Relaxed structures from a DFT study of one triplet O2 molecule in amorphous MgSiO3

They can include metastable forms, forms that only their symmetry keeps from distorting, and reference structures, such as a clean host or a free molecule. Many lattices were held, and may come from another functional. Learned potentials proposed many of the starting structures, and made any amorphous part.

A cell of the film with one added O2 (22 Mg, 68 O and 22 Si atoms, net moment 2 μB), relaxed in r2SCAN+rVV10:
112
Lattice="10.9693 -0.3859 0.3161 -0.3975 10.651 0.1756 0.3223 0.1796 11.1944" pbc="T T T"
Mg 7.619 1.536 0.29
O 1.809 10.031 0.436
Mg 0.731 8.463 0.565
O 9.323 5.886 0.727
Mg 5.056 6.868 0.674
O 1.024 1.898 0.883
O 1.368 6.658 0.888
O 9.353 0.816 1.056
O 3.913 8.484 1.077
O 8.033 3.599 1.246
Si 1.636 3.425 1.353
Mg 4.446 2.052 1.483
O 6.907 8.607 1.498
O 6.33 1.54 1.76
Mg 1.68 0.252 2.03
O 10.293 8.819 1.966
O 3.057 3.389 2.12
Mg 8.608 9.735 2.19
Mg 10.481 5.33 2.334
O 0.557 4.073 2.377
O 3.482 0.704 2.568
O 4.674 6.412 2.629
Si 7.751 3.786 2.888
Mg 3.072 7.828 2.858
O 1.416 8.997 2.969
O 6.281 4.427 3.089
Si -0.146 8.639 3.137
Si 6.796 1.039 3.207
Mg 6.1 8.638 3.268
O 0.417 1.263 3.526
O 8.858 4.725 3.515
O 7.216 10.316 3.462
O 10.344 6.749 3.632
O 7.773 2.322 3.706
Mg 3.304 4.724 3.705
Si 4.191 0.015 3.828
Si 5.715 5.835 3.76
O 4.291 9.146 3.763
O 6.863 6.944 4.046
Mg 0.725 3.11 4.09
O 2.318 6.387 4.107
O 5.512 0.944 4.185
O 9.806 9.214 4.325
Mg 8.691 6.439 4.628
Si 10.609 -0.051 4.89
O 2.49 3.409 4.911
O 4.844 5.369 5.032
O 3.224 0.052 5.121
Si 1.654 6.79 5.509
O 0.725 8.058 5.494
O 9.243 0.373 5.644
Mg 8.463 2.113 5.568
O 10.157 3.072 5.601
O 5.665 9.377 5.969
O 0.259 10.598 5.957
O 0.685 5.469 6.064
Si 2.17 0.243 6.293
O 8.725 7.699 6.303
O 4.668 2.579 6.353
Si 3.09 3.025 6.37
Si 10.284 4.258 6.645
O 8.931 5.2 6.61
O 4.771 9.764 6.712
O 2.673 6.858 6.824
O 2.189 1.746 6.856
O 7.229 2.175 7.004
Mg 4.521 5.644 6.976
Mg 8.397 9.507 6.95
Mg 0.14 8.795 7.143
O 3.039 4.257 7.398
Si 5.813 2.793 7.492
Si 8.849 6.626 7.499
O 1.897 9.789 7.663
Mg 1.612 5.372 7.886
O 5.075 7.348 8.04
O 5.727 4.298 8.105
Mg 3.312 8.308 8.099
O 10.516 3.684 8.175
O 6.921 9.443 8.195
O 10.248 6.733 8.292
O 9.769 9.583 8.389
O 7.58 6.818 8.48
Mg 7.318 0.751 8.714
O 5.552 1.673 8.726
Si 6.414 7.969 8.685
O 3.006 1.702 9.495
O 8.514 2.152 9.532
Si 9.654 3.261 9.518
O 1.569 6.305 9.54
Mg 1.853 10.6 9.569
O 3.511 9.326 9.73
O 0.331 8.8 9.91
Si 10.1 9.48 9.947
Si 4.485 1.808 9.997
O 9.001 4.685 9.979
Mg 5.444 4.786 10.056
Mg 10.641 6.489 10.188
O 11.237 0.229 10.302
O 6.299 8.155 10.331
O 7.378 0.066 10.573
O 10.768 2.819 10.614
O 4.038 6.08 10.723
O 8.848 8.938 10.783
O 4.995 3.084 10.859
Si 2.427 5.965 10.897
O 4.826 0.611 11.106
Si 7.277 9.211 11.15
O 2.067 4.4 11.165
O 6.862 5.643 11.274
Si 3.683 9.785 11.275
Si 10.989 1.429 11.423
Si 8.38 5.155 11.451

A cell of the film with one added O2 (22 Mg, 68 O and 22 Si atoms, net moment 2 μB), relaxed in r2SCAN+rVV10:
112
Lattice="10.9693 -0.3859 0.3161 -0.3975 10.651 0.1756 0.3223 0.1796 11.1944" pbc="T T T"
Mg 7.546 1.598 0.291
Si 8.052 5.053 0.346
O 1.782 10.069 0.473
Mg 0.744 8.458 0.623
Mg 5.078 6.93 0.679
O 9.301 5.957 0.848
O 0.974 1.899 0.864
O 1.358 6.636 0.884
O 9.301 0.835 0.998
O 3.856 8.479 1.083
Si 1.614 3.406 1.335
O 8.007 3.627 1.264
O 6.696 8.564 1.39
Mg 4.447 1.986 1.527
O 6.326 1.491 1.808
Mg 8.586 9.662 1.944
O 10.25 8.731 2.002
Mg 1.751 0.271 2.103
O 3.028 3.307 2.107
O 0.561 4.076 2.373
Mg 10.494 5.338 2.371
O 4.656 6.329 2.602
O 3.571 0.633 2.723
Si 7.757 3.753 2.917
Mg 3.098 7.796 2.874
O 1.429 8.96 2.929
O 6.278 4.363 3.145
Si 6.88 0.954 3.212
Si -0.132 8.606 3.164
Mg 6.182 8.594 3.261
O 7.325 10.241 3.351
O 0.49 1.281 3.526
O 8.865 4.691 3.543
O 7.823 2.268 3.699
Mg 3.296 4.717 3.672
O 10.378 6.714 3.708
Si 5.704 5.8 3.752
O 4.393 9.019 3.804
O 6.88 6.892 4.001
Mg 0.714 3.142 4.102
O 2.309 6.37 4.108
Si 3.924 10.531 4.112
O 5.676 0.768 4.282
O 9.909 9.2 4.386
Mg 8.692 6.41 4.633
Si 10.679 -0.043 4.878
O 2.492 3.401 4.901
O 4.823 5.389 5.031
O 3.01 10.442 5.445
Si 1.652 6.787 5.509
O 0.785 8.098 5.501
O 9.281 0.379 5.575
Mg 8.471 2.114 5.58
O 10.148 3.095 5.641
O 0.649 5.493 6.048
O 0.334 10.659 5.972
Si 2.273 0.151 6.321
O 4.782 2.726 6.256
Si 3.172 3.029 6.325
O 8.766 7.753 6.266
Si 10.231 4.325 6.642
O 8.876 5.263 6.556
O 2.475 1.65 6.832
O 2.641 6.807 6.84
Mg 8.372 9.544 6.899
O 7.262 2.25 7.043
Mg 4.483 5.68 6.961
Mg 0.084 8.788 7.117
O 3.03 4.219 7.393
Si 5.832 2.882 7.49
Si 8.814 6.684 7.471
O 1.824 9.741 7.736
O 9.876 1.313 7.897
Mg 1.59 5.329 7.878
O 4.984 7.444 7.928
O 11.097 1.369 7.969
O 6.779 9.555 7.986
O 5.724 4.371 8.134
O 10.416 3.856 8.21
Mg 3.177 8.226 8.187
O 10.198 6.736 8.292
O 7.498 6.922 8.373
O 9.678 9.451 8.444
Si 6.324 8.08 8.534
Mg 7.276 0.857 8.663
O 5.482 1.735 8.684
O 1.591 6.315 9.519
O 2.97 1.74 9.565
O 8.298 2.419 9.624
Si 9.566 3.383 9.555
Mg 1.83 10.633 9.601
O 3.452 9.331 9.755
Si 4.47 1.839 10.008
O 0.27 8.741 9.992
Si 10.066 9.423 9.995
Mg 5.461 4.8 10.102
O 9.074 4.846 10.074
Mg 10.621 6.442 10.205
O 6.246 8.24 10.186
O 11.22 0.183 10.316
O 7.363 0.126 10.489
O 10.724 2.79 10.533
O 4.044 6.097 10.723
O 5.033 3.077 10.895
Si 2.432 5.965 10.892
O 8.806 9.036 10.921
O 4.811 0.615 11.109
Si 7.177 9.256 11.075
O 2.064 4.396 11.153
O 6.862 5.711 11.307
Si 3.644 9.796 11.293
Si 10.954 1.429 11.392

A cell of the film with one added O2 (22 Mg, 68 O and 22 Si atoms, net moment 2 μB), relaxed in r2SCAN+rVV10:
112
Lattice="10.9693 -0.3859 0.3161 -0.3975 10.651 0.1756 0.3223 0.1796 11.1944" pbc="T T T"
Mg 7.6 1.54 0.283
O 1.797 10.107 0.538
O 9.359 5.823 0.677
Mg 5.113 6.944 0.686
Mg 0.754 8.524 0.687
O 1.016 1.927 0.922
O 1.324 6.681 0.855
O 9.348 0.817 1.052
O 3.885 8.509 1.143
O 8.002 3.571 1.215
Si 1.646 3.443 1.353
O 6.764 8.534 1.432
Mg 4.487 2.013 1.59
O 6.364 1.471 1.815
O 10.221 8.691 2.047
Mg 8.589 9.661 2.002
O 3.056 3.343 2.133
Mg 1.775 0.307 2.173
Mg 10.473 5.347 2.342
O 0.597 4.116 2.398
O 4.65 6.399 2.57
O 3.583 0.679 2.796
Si 7.74 3.752 2.861
Mg 3.111 7.841 2.926
O 1.411 8.982 2.973
O 6.249 4.375 3.055
Si 6.909 0.964 3.232
Si -0.146 8.603 3.215
Mg 6.151 8.601 3.279
O 7.326 10.233 3.404
O 8.835 4.729 3.461
O 0.477 1.266 3.559
O 7.85 2.287 3.691
Mg 3.229 4.704 3.7
Si 5.668 5.804 3.689
O 10.376 6.701 3.729
O 4.381 9.069 3.897
Si 4.338 -0.054 4.018
O 6.851 6.88 4.002
Mg 0.709 3.122 4.104
O 2.298 6.396 4.115
O 5.708 0.823 4.315
O 9.888 9.201 4.439
Mg 8.686 6.411 4.65
Si 10.675 -0.039 4.937
O 2.482 3.363 4.939
O 4.726 5.386 4.941
Si 1.676 6.788 5.54
O 3.039 10.593 5.54
Mg 8.441 2.127 5.628
O 10.158 3.08 5.641
O 7.078 4.067 5.563
O 0.756 8.062 5.551
O 9.305 0.409 5.673
O 0.352 10.631 5.998
O 6.81 5.145 6.1
O 0.755 5.441 6.097
O 8.787 7.705 6.332
Si 2.256 0.205 6.399
O 4.706 2.584 6.365
Si 3.119 3.006 6.389
Si 10.363 4.24 6.701
O 9.089 5.243 6.715
O 2.694 6.835 6.844
O 2.278 1.716 6.942
Mg 4.482 5.663 6.938
Mg 8.389 9.522 6.918
O 7.211 2.068 7.107
Mg 0.117 8.836 7.159
O 3.07 4.244 7.406
Si 5.792 2.73 7.574
Si 8.906 6.663 7.56
O 1.862 9.761 7.783
Mg 1.652 5.345 7.921
O 5.019 7.356 8.003
O 6.808 9.464 8.02
O 10.602 3.665 8.23
O 5.702 4.227 8.207
Mg 3.201 8.197 8.276
O 10.267 6.807 8.408
O 7.557 6.851 8.434
O 9.712 9.583 8.443
Si 6.371 7.994 8.585
Mg 7.302 0.72 8.688
O 5.503 1.618 8.794
O 8.604 2.05 9.521
Si 9.67 3.23 9.533
O 1.709 6.403 9.51
O 3 1.765 9.626
Mg 1.847 10.657 9.649
O 3.479 9.353 9.822
O 8.899 4.608 9.932
O 0.279 0.679 9.987
O 0.32 8.871 10.024
Si 10.093 9.533 9.996
Si 4.492 1.833 10.097
Mg 5.468 4.793 10.127
O 6.293 8.19 10.233
Mg 10.776 6.562 10.271
O 7.294 0.081 10.556
O 10.764 2.879 10.686
O 4.083 6.122 10.771
O 5.075 3.084 10.949
Si 2.476 6.01 10.917
O 8.841 9.086 10.911
Si 7.21 9.229 11.113
O 4.805 0.642 11.223
O 2.099 4.443 11.174
O 6.887 5.693 11.289
Si 8.383 5.132 11.417
Si 3.658 9.822 11.361
Si 10.99 1.466 11.453

A cell of the film with one added O2 (22 Mg, 68 O and 22 Si atoms, net moment 2 μB), relaxed in r2SCAN+rVV10:
112
Lattice="10.9693 -0.3859 0.3161 -0.3975 10.651 0.1756 0.3223 0.1796 11.1944" pbc="T T T"
O 1.784 10.046 0.456
Mg 0.697 8.483 0.596
Mg 5.175 6.989 0.666
O 9.366 5.99 0.773
O 1.341 6.678 0.836
O 1.123 1.895 0.878
O 9.426 0.886 0.965
O 3.9 8.516 1.089
O 8.116 3.636 1.242
Si 1.699 3.443 1.325
O 6.712 8.6 1.355
Mg 4.447 1.999 1.485
O 6.375 1.559 1.689
Mg 8.613 9.726 1.929
O 10.296 8.84 2.016
Mg 1.742 0.269 2.086
O 3.095 3.382 2.133
O 0.586 4.085 2.319
Mg 10.548 5.367 2.319
O 4.753 6.464 2.588
O 3.556 0.671 2.678
Si 7.814 3.797 2.878
Mg 3.135 7.865 2.869
O 1.444 9.01 2.969
Si 6.874 1.02 3.119
O 6.342 4.435 3.069
Mg 6.148 8.62 3.226
Si -0.12 8.659 3.182
O 7.3 10.294 3.291
O 0.417 1.268 3.509
O 8.918 4.721 3.533
O 7.835 2.308 3.647
O 10.389 6.756 3.633
Mg 3.295 4.702 3.695
Si 5.746 5.839 3.724
Si 4.298 -0.023 3.931
O 4.381 9.105 3.857
Mg 0.649 3.129 4.033
O 2.346 6.402 4.048
O 6.902 6.939 4.043
O 5.659 0.887 4.188
O 9.827 9.201 4.382
Mg 8.731 6.452 4.599
Si 10.609 -0.037 4.88
O 2.397 3.408 4.863
O 4.836 5.352 4.966
O 3.367 -0.004 5.263
Si 1.64 6.81 5.426
O 0.756 8.109 5.424
O 9.238 0.399 5.629
Mg 8.41 2.121 5.552
O 10.115 3.057 5.609
O 0.633 5.52 5.92
O 0.269 10.597 5.94
Si 2.18 0.201 6.31
O 4.548 2.535 6.269
Si 2.977 3.009 6.319
O 8.828 7.699 6.284
Si 10.284 4.281 6.598
O 8.903 5.182 6.637
O 2.117 1.722 6.825
O 2.616 6.838 6.768
O 7.112 2.233 6.944
Mg 4.401 5.697 6.871
Mg 8.378 9.502 6.875
Mg 0.056 8.793 7.057
O 2.934 4.251 7.325
Si 5.657 2.792 7.414
Si 8.845 6.63 7.489
O 1.825 9.735 7.678
Mg 1.539 5.393 7.824
O 4.981 7.409 7.919
O 6.777 9.518 7.937
O 5.457 4.321 7.994
O 10.691 3.787 8.128
Mg 3.162 8.2 8.173
O 10.237 6.716 8.301
O 7.507 6.887 8.359
O 9.68 9.524 8.402
Si 6.327 8.052 8.512
Mg 7.33 0.833 8.579
O 5.5 1.731 8.713
O 7.466 3.935 8.853
O 2.947 1.631 9.408
O 8.905 2.01 9.355
Si 9.92 3.234 9.48
O 1.695 6.373 9.473
Mg 1.818 10.534 9.558
O 3.449 9.283 9.749
O 0.268 8.775 9.945
Si 10.077 9.486 9.948
O 0.325 0.585 9.951
Si 4.393 1.804 9.972
O 7.047 3.537 9.974
O 9.348 4.665 10.098
Mg 5.343 4.786 10.122
Mg 10.715 6.45 10.196
O 6.281 8.265 10.159
O 7.345 0.177 10.45
O 11.05 2.801 10.541
O 4.095 6.174 10.757
O 4.737 3.097 10.877
Si 2.483 6.022 10.881
O 8.827 9.13 10.902
Si 7.192 9.311 11.043
O 4.789 0.615 11.079
O 2.156 4.454 11.156
O 6.988 5.73 11.233
Si 3.644 9.787 11.277
Si 11.115 1.42 11.376
Mg 8.022 1.798 11.386
Si 8.493 5.197 11.462

A cell of the film with one added O2 (22 Mg, 68 O and 22 Si atoms, net moment 2 μB), relaxed in r2SCAN+rVV10:
112
Lattice="10.7561 0.1257 0.0137 0.1298 10.3832 -0.0015 0.0149 -0.0078 11.4835" pbc="T T T"
O 10.367 6.695 0.128
Si 7.719 3.892 0.168
O 7.141 5.369 0.188
O 2.882 7.68 0.213
Si 9.607 8.097 0.202
O 1.265 2.545 0.337
O 1.48 10.379 0.34
O 3.766 3.591 0.532
Mg 4.205 9.172 0.541
O 8.067 7.988 0.572
Mg 5.118 5.111 0.699
O 8.331 0.353 0.904
Mg 10.347 4.932 0.884
O 6.467 3.132 1.049
O 9.008 3.5 0.996
O 4.667 0.689 1.101
Si 2.25 3.551 1.128
O 1.553 5.021 1.172
Mg 6.898 9.44 1.241
O 2.246 10.155 1.276
O 10.398 8.951 1.374
O 5.466 8.076 1.748
Mg 2.196 6.738 1.909
Si 9.629 10.279 1.923
O 10.524 1.022 2.411
O 4.18 5.811 2.442
Si 4.893 0.942 2.673
Mg 9.602 2.699 2.7
O 2.206 3.073 2.705
Si 6.694 3.143 2.696
O 9.816 4.811 2.978
Si 4.797 7.281 2.962
O 5.181 2.579 3.075
O 7.021 4.734 3.109
O 6.257 10.426 3.112
O 3.418 8.232 3.249
O 7.824 2.257 3.343
O 8.849 9.708 3.341
O 3.505 0.591 3.451
Mg 1.409 1.282 3.483
Mg 3.774 4.045 3.632
Si 8.477 5.42 3.614
O 8.436 7.038 3.612
O 1.359 6.364 3.659
Mg 0.909 4.369 4.003
O 5.622 7.072 4.313
Si 3.297 9.538 4.271
Mg 7.439 0.615 4.447
O 10.712 2.702 4.424
Si 8.881 8.426 4.369
O 1.774 9.94 4.57
O 10.403 8.241 4.894
Si 0.82 6.969 5.041
O 2.419 3.944 5.125
O 8.318 4.98 5.214
O 4.885 4.155 5.329
Mg 6.199 5.485 5.313
O 4.383 9.439 5.437
O 10.789 5.737 5.642
O 7.899 8.913 5.574
Mg 5.939 8.345 5.819
O 8.7 1.623 5.867
Si 10.213 2.269 5.916
O 6.335 0.98 6.076
O 1.814 7.562 6.146
Si 3.572 3.823 6.253
Mg 1.021 9.551 6.349
Si 9.512 5.069 6.382
O 0.505 1.151 6.554
Mg 4.54 0.512 6.785
O 10.009 3.614 6.835
O 6.469 6.711 6.764
O 3.605 2.319 6.912
Si 7.49 1.548 7.05
O 3.315 4.885 7.456
O 7.035 3.013 7.62
O 8.903 5.934 7.558
O 10.299 9.232 7.641
O 2.828 10.167 7.565
Mg 1.938 1.631 7.714
Mg 8.336 9.175 7.718
Mg 2.339 6.558 7.773
Si 7.401 6.424 8.032
O 5.645 9.708 8.12
O 8.053 0.648 8.241
O 0.658 7.071 8.748
O 6.756 5.232 8.897
O 7.624 7.715 8.935
Si 6.583 3.639 9.047
O 3.434 7.865 9.02
Si 0.135 8.574 9.02
Si 2.938 9.455 9.004
Mg 3.318 3.96 9.213
O 1.799 2.702 9.279
O 1.424 9.446 9.538
O 5.117 3.33 9.623
Si 5.632 10.039 9.692
O 2.56 5.633 9.902
O 3.926 10.274 10.03
O 10.255 1.592 10.111
Mg 0.634 5.796 10.134
O 6.28 0.954 10.234
O 7.7 3.165 10.185
O 9.801 8.865 10.235
Mg 8.407 1.071 10.26
Si 0.511 2.651 10.326
O 10.603 4.256 10.425
Si 3.475 6.867 10.405
O 4.939 6.337 10.715
Mg 6.79 7.163 10.786
O 5.867 8.933 10.851
Mg 5.023 2.117 11.255

A cell of the film with one added O2 (22 Mg, 68 O and 22 Si atoms, net moment 2 μB), relaxed in r2SCAN+rVV10:
112
Lattice="10.7561 0.1257 0.0137 0.1298 10.3832 -0.0015 0.0149 -0.0078 11.4835" pbc="T T T"
Si 7.725 3.843 0.125
O 7.141 5.321 0.137
O 10.365 6.677 0.088
Si 9.632 8.091 0.214
O 2.891 7.712 0.258
O 1.307 2.431 0.462
O 3.766 3.596 0.546
Mg 4.249 9.166 0.53
O 8.097 7.958 0.607
Mg 5.131 5.104 0.702
O 8.382 0.333 0.893
Mg 10.353 4.927 0.884
O 6.48 3.06 0.994
O 9.024 3.476 0.953
O 4.502 0.695 1.093
Si 2.267 3.522 1.185
O 1.547 4.983 1.221
Mg 6.953 9.418 1.271
O 10.463 8.934 1.371
O 5.488 8.077 1.754
Mg 2.186 6.731 1.916
Si 9.684 10.262 1.907
O 10.561 1.01 2.41
O 4.176 5.831 2.451
Si 4.828 0.957 2.642
Si 6.675 3.129 2.643
Mg 9.592 2.686 2.671
O 2.241 3.087 2.777
O 6.093 0.075 3.038
O 5.155 2.586 3.031
O 6.976 4.741 2.968
O 9.761 4.806 2.951
Si 4.79 7.302 2.964
O 3.407 8.259 3.23
O 7.808 2.276 3.334
O 8.843 9.704 3.308
O 3.456 0.593 3.45
Mg 1.4 1.295 3.509
Si 8.401 5.446 3.515
O 8.414 7.066 3.51
Mg 3.793 4.09 3.651
O 1.346 6.372 3.655
Mg 0.911 4.371 4.003
O 5.601 7.119 4.328
Si 8.864 8.414 4.333
Si 3.263 9.541 4.276
Mg 7.411 0.604 4.392
O 10.698 2.695 4.411
O 1.743 9.937 4.597
O 10.373 8.226 4.889
Si 0.774 6.943 5.037
O 8.161 5.067 5.122
O 2.452 4.086 5.172
O 4.932 4.125 5.315
Mg 6.137 5.554 5.356
O 10.677 5.696 5.53
O 4.33 9.446 5.456
O 7.897 8.869 5.558
O 8.681 1.461 5.823
Si 10.133 2.237 5.875
Mg 5.927 8.413 5.858
O 6.304 0.886 6.042
O 1.75 7.501 6.176
Si 3.628 3.86 6.276
Si 9.365 5.089 6.266
Mg 1.04 9.568 6.392
O 0.482 1.224 6.579
O 9.674 3.582 6.69
Mg 4.501 0.519 6.803
O 6.366 6.768 6.818
O 3.578 2.336 6.9
Si 7.466 1.437 7.022
O 8.845 6.011 7.448
O 1.17 3.837 7.505
O 3.506 4.925 7.504
O 6.987 2.893 7.596
O 2.783 10.176 7.627
Mg 8.438 9.098 7.737
O 10.385 9.32 7.732
Mg 1.925 1.652 7.762
Mg 2.376 6.582 7.818
O 0.722 4.892 7.966
Si 7.352 6.426 8.029
O 5.624 9.715 8.126
O 8.046 0.566 8.227
O 6.776 5.16 8.824
O 0.761 7.231 8.889
Si 6.607 3.57 9.017
O 7.632 7.678 8.97
O 3.432 7.922 9.084
Si 0.204 8.711 9.141
Si 2.936 9.515 9.094
Mg 3.391 3.981 9.278
O 1.964 2.572 9.455
O 5.155 3.298 9.647
O 1.462 9.586 9.736
Si 5.67 10.04 9.698
O 2.581 5.648 9.926
O 10.307 1.562 10.12
O 7.759 3.135 10.133
Mg 0.633 5.784 10.089
O 3.984 10.318 10.062
O 6.325 0.944 10.257
Mg 8.453 1.021 10.259
O 9.779 8.93 10.278
Si 0.609 2.555 10.436
Si 3.473 6.896 10.441
O 10.75 4.188 10.482
O 4.941 6.358 10.738
Mg 6.809 7.156 10.816
O 5.909 8.936 10.863
Mg 4.981 2.074 11.235

A cell of the film with one added O2 (22 Mg, 68 O and 22 Si atoms, net moment 2 μB), relaxed in r2SCAN+rVV10:
112
Lattice="10.7561 0.1257 0.0137 0.1298 10.3832 -0.0015 0.0149 -0.0078 11.4835" pbc="T T T"
Si 7.665 3.905 0.125
O 7.138 5.398 0.116
O 10.518 6.692 0.112
Si 9.673 8.073 0.123
O 1.268 2.529 0.327
O 2.807 7.723 0.291
O 3.705 3.697 0.519
O 8.157 7.978 0.557
Mg 4.185 9.169 0.63
Mg 5.104 5.159 0.688
O 8.567 0.312 0.776
Mg 10.323 4.85 0.794
O 8.957 3.451 0.927
O 6.424 3.217 1.069
O 4.336 0.758 1.229
Si 2.224 3.537 1.162
O 10.641 8.909 1.195
Mg 7.028 9.499 1.194
O 1.451 4.957 1.33
Mg 1.485 6.946 1.586
O 5.549 8.038 1.625
Si 9.87 10.247 1.783
O 10.733 0.993 2.305
O 4.336 5.746 2.426
Mg 9.667 2.618 2.615
Si 4.871 0.97 2.725
O 2.289 3.006 2.716
Si 6.745 3.134 2.702
O 6.183 0.082 2.947
O 9.873 4.725 2.884
Si 4.843 7.255 2.856
O 5.237 2.593 3.114
O 7.108 4.705 3.149
O 9.036 9.634 3.11
O 3.573 8.322 3.188
O 7.884 2.204 3.283
Mg 1.493 1.276 3.548
O 1.24 6.529 3.519
O 8.606 6.969 3.543
Mg 3.849 4.124 3.587
Si 8.591 5.355 3.603
O 3.616 0.638 3.703
Mg 0.977 4.435 3.8
O 5.709 7.043 4.19
Si 8.97 8.423 4.215
Si 3.37 9.493 4.328
Mg 7.487 0.539 4.397
O 10.72 2.642 4.367
O 1.82 9.865 4.527
O 2.447 4.215 5.026
Si 0.834 7.006 4.989
O 10.411 8.291 4.953
O 8.466 4.888 5.188
Mg 6.294 5.451 5.194
O 7.884 9.024 5.212
O 4.907 4.209 5.343
O 4.4 9.333 5.546
O 0.091 5.638 5.59
Mg 6.113 8.317 5.556
O 8.723 1.546 5.934
Si 10.235 2.2 5.865
O 6.357 0.857 6.027
O 1.865 7.574 6.075
Si 3.536 3.933 6.195
Mg 0.99 9.516 6.277
Si 9.643 4.996 6.359
O 0.562 1.089 6.457
O 6.869 6.669 6.553
Mg 4.489 0.631 6.72
O 3.472 2.386 6.737
O 10.174 3.548 6.789
Si 7.46 1.395 7.081
O 3.303 4.931 7.47
O 6.994 2.864 7.617
O 6.187 8.914 7.561
Mg 1.911 1.663 7.678
O 9.048 5.706 7.653
Mg 2.432 6.671 7.715
O 10.371 9.306 7.683
O 2.808 10.208 7.727
Si 7.524 6.26 7.96
O 5.413 8.081 8.065
Mg 8.514 9.08 8.29
O 7.982 0.557 8.362
O 5.29 0.426 8.458
O 6.609 5.139 8.672
O 0.754 7.145 8.698
Si 6.509 3.566 8.988
O 7.73 7.439 9.022
Si 0.253 8.637 9.03
Mg 3.314 4.011 9.241
O 3.312 7.95 9.152
Si 2.896 9.568 9.199
O 1.823 2.719 9.263
O 5.077 3.274 9.658
O 1.387 9.529 9.77
Mg 0.555 5.751 9.935
O 10.277 1.59 10.043
O 2.503 5.644 9.988
Si 5.56 10.38 9.969
O 7.668 3.198 10.133
O 9.757 8.781 10.115
Si 0.543 2.629 10.305
O 3.845 10.295 10.331
Mg 8.426 1.193 10.361
O 10.6 4.227 10.391
Si 3.39 6.901 10.481
O 4.883 6.405 10.719
O 5.935 8.998 10.715
O 6.315 1.041 10.812
Mg 6.754 7.193 10.809
Mg 4.901 2.232 11.44

A cell of the film with one added O2 (22 Mg, 68 O and 22 Si atoms, net moment 2 μB), relaxed in r2SCAN+rVV10:
112
Lattice="10.7561 0.1257 0.0137 0.1298 10.3832 -0.0015 0.0149 -0.0078 11.4835" pbc="T T T"
Si 9.604 8.149 0.015
Si 7.601 3.895 0.148
O 1.237 2.537 0.347
O 6.996 5.353 0.253
O 2.855 7.73 0.351
O 3.685 3.645 0.546
O 8.107 8.139 0.522
O 8.483 0.523 0.682
Mg 10.303 4.966 0.795
Mg 5.018 5.098 0.765
O 8.941 3.535 0.915
Mg 4.202 9.105 0.862
O 10.585 9.085 0.948
O 6.415 3.052 1.034
O 4.267 0.748 1.187
Si 2.18 3.557 1.165
O 1.468 5.018 1.22
Mg 7.072 9.598 1.287
Si 9.822 10.362 1.607
O 5.643 7.865 1.742
Mg 2.18 6.683 1.95
O 10.659 1.053 2.279
O 4.112 5.805 2.493
Mg 9.586 2.668 2.606
Si 4.78 1.026 2.679
O 2.192 3.079 2.738
Si 6.677 3.094 2.677
O 8.91 9.652 2.839
O 6.086 0.14 2.92
O 9.789 4.734 2.969
Si 4.852 7.222 2.976
O 5.143 2.626 3.091
O 6.993 4.671 3.051
O 3.58 8.374 3.133
O 8.426 6.955 3.197
O 7.813 2.205 3.328
Si 8.427 5.383 3.52
Mg 1.392 1.313 3.555
O 3.533 0.682 3.653
Mg 3.733 4.073 3.693
O 1.395 6.307 3.706
Si 8.859 8.38 3.869
Mg 0.86 4.338 4.021
O 10.62 2.667 4.35
Si 3.337 9.553 4.299
Mg 7.438 0.501 4.375
O 5.577 7.026 4.367
O 10.33 8.193 4.528
O 1.778 9.87 4.492
O 7.715 8.929 4.82
Si 0.729 7.003 4.993
O 2.367 3.898 5.175
O 8.223 5.153 5.171
O 4.84 4.208 5.375
Mg 6.147 5.543 5.47
O 4.337 9.386 5.537
O 10.676 5.82 5.694
Mg 6.066 8.432 5.71
O 8.762 1.45 5.938
Si 10.207 2.258 5.872
O 1.701 7.636 6.101
O 6.432 0.613 6.154
Si 3.537 3.832 6.298
O 0.702 1.322 6.397
Si 9.384 5.105 6.382
Mg 1.256 9.685 6.354
O 9.888 3.621 6.722
Mg 4.583 0.468 6.921
O 3.667 2.322 6.934
O 6.413 6.872 6.853
O 9.508 8.007 6.895
Si 7.559 1.29 7.117
O 8.399 8.529 7.073
O 3.236 4.925 7.476
O 6.92 2.717 7.622
Mg 1.974 1.715 7.745
O 8.688 5.728 7.677
Mg 2.346 6.688 7.744
O 10.699 9.747 7.714
O 2.831 10.22 7.734
Si 7.186 6.3 8.142
O 8.106 0.582 8.437
O 5.765 9.748 8.427
O 6.342 5.008 8.579
O 0.651 7.274 8.673
Mg 7.799 9.147 8.89
Si 6.412 3.458 8.971
Si 0.208 8.802 9.01
O 3.411 7.994 9.161
Si 2.873 9.567 9.213
O 1.857 2.776 9.305
Mg 3.3 4.099 9.286
O 7.369 7.322 9.342
O 4.974 3.157 9.619
Mg 0.47 5.848 9.908
O 2.43 5.759 9.912
O 1.418 9.497 9.889
O 10.322 1.633 10.015
O 9.608 8.872 9.981
Si 5.521 10.171 9.955
O 3.746 0.083 10.145
O 7.61 3.254 10.121
Mg 8.465 1.312 10.294
Si 0.555 2.686 10.313
O 10.618 4.276 10.385
O 6.265 1.018 10.484
Si 3.372 6.939 10.492
O 4.807 6.319 10.784
O 5.777 9.033 11.073
Mg 6.592 7.193 11.175
Mg 4.803 2.115 11.311
O 10.289 6.702 11.441
